{"compound": "cubic vanadium monocarbide", "system": "neutral O interstitial defect (Oᵢ), C-rich environment, 32 atoms per supercell", "method": "PBE", "remark": "doubtful: it includes the strain energy of another functional's geometry", "defect formation energy [eV]": 3.25}
{"compound": "PtFeSi₂", "space_group": "P2₁, no. 4", "system": "(001)-oriented surface, slab thickness = 4.7 Å", "method": "HSE06", "remark": "doubtful: the step to a band edge, which was taken from another method's bands, may not hold here", "calculated lowest direct bandgap [eV]": 0.618}
{"compound": "HgCd₂F₆", "space_group": "Immm, no. 71", "method": "PET-MAD-S 1.6 (machine-learned potential)", "V/N [Å³/atom]": 13.4}
{"compound": "ordered Hf₀.₅Zr₀.₅", "space_group": "P6̄m2, no. 187", "method": "PET-OMat-S (machine-learned potential)", "ΔH_f [eV per atom]": 0.00}
{"compound": "ordered Ta₀.₅Nb₀.₅As₀.₅P₀.₅", "space_group": "P3m1, no. 156", "system": "(112̄0)-oriented surface, slab thickness = 6.7 Å", "method": "PBE", "work function φ [eV]": 4.39}
{"compound": "HfTi2", "space_group": "P-6m2", "method": "PBEsol", "ΔH_f [eV per atom]": 0.07}
{"compound": "NbZr₃Pb₂Ba₂O₁₂", "space_group": "I4mm, no. 107", "method": "PBE", "remark": "doubtful", "DOS within ~0.4 eV of E_F [states/eV per atom]": 0.193}
{"compound": "alpha-stannous oxide", "space_group": "P4/nmm, no. 129", "system": "2D sheet, number of layers: 2", "method": "revPBE+D3(BJ)", "IP [eV]": 4.40, "experimental value": "SnO (P4/nmm): ionisation energy 4.65 eV (film, p-type, measured in air, photoelectron spectroscopy in air)"}
{"compound": "TiMnI₆", "space_group": "R3, no. 146", "system": "2D sheet, 1-layer", "method": "PBE", "EA [eV]": 5.15}
{"compound": "WTaTe₄", "space_group": "P6̄m2, no. 187", "method": "LDA", "remark": "doubtful: it includes the strain energy of another functional's geometry", "ΔH_f [eV per atom]": -0.20}
{"compound": "ordered InSe₀.₅S₀.₅", "space_group": "P3̄m1, no. 164", "system": "2D sheet, 1-layer", "method": "PBE+D3(BJ)", "ΔH_f [eV per atom]": -0.46}
{"compound": "Hf2TaC3", "space_group": "P-3m1", "system": "(10-10) surface, 5.6 Å film", "method": "r²SCAN", "remark": "doubtful: it includes the strain energy of another functional's geometry", "surface energy per unit area [J m⁻²]": 3.79}